DFT results

crystal, symmetry, method, calculated G0W0 band gap without excitonic effects [eV]
CaClF₃Pb, No. 129, "G0W0 from r2SCAN, before the exciton", 6.13
B₄BeLiN₅, No. 63, "G0W0 from r2SCAN, before the exciton", 6.09
Ca₂ILiO₆, No. 148, "G0W0 from r2SCAN, before the exciton", 5.93
NaPSr, No. 189, "G0W0 from r2SCAN, before the exciton", 2.54
Si7AsH7, P1, "G0W0 from r2SCAN, before the exciton", 3.24
Na₂P₂PdS₆, No. 12, "G0W0 from r2SCAN, before the exciton", 2.27
ScOCl, Pmmn, "G0W0 from r2SCAN, before the exciton", 7.33